Computed values

[DFT (PBEsol)] Fe2PtCo9 (P4/mmm): calculated band gap Eg = 0.00 eV
[DFT (PBE)] Ge4S3Se5 (C2), -1% biaxial strain in the (001) plane (remark: doubtful): orientationally averaged effective hole mass (harmonic average) = 1.662 m0